Simulation summary

AlSc in Pm-3m, Sn in solid solution, rich limits set by the pure elements or spontaneous vacancies, ignoring other compounds / r2SCAN meta-GGA (remark: this method missed its lab check; this route is in doubt) / equilibrium activation energy Q for diffusion via Al vacancies in the Sc-rich limit, measured from its lowest-energy site 2.95 eV / equilibrium E<sub>a</sub> for Al-vacancy-assisted diffusion from the ground-state site, Al-rich 3.93 eV
rhodium aluminide (RhAl) in Pm-3m, K in solid solution, rich limits set by the pure elements or spontaneous vacancies, ignoring other compounds / PBEsol on r2SCAN geometries (remark: the same calculation in r2SCAN missed its lab check; this route is in doubt) / equilibrium activation energy Q for diffusion via Al vacancies in the Rh-rich limit, measured from its lowest-energy site 2.06 eV / equilibrium E<sub>a</sub> for Al-vacancy-assisted diffusion from the ground-state site, Al-rich 4.32 eV